{"compound": "H2O adsorbed on bare Ti(0001)", "system": "coverage 0.84 per nm², intact", "method": "r2SCAN+rVV10", "remark": "the slab's magnetism is unchecked; the slab's magnetism is probably much exaggerated; at best metastable, as a reacted form is lower in r2SCAN+rVV10", "work function change upon adsorption [eV]": -0.46, "magnitude of the net Hirshfeld spin moment on the adsorbate [μB]": 0.17}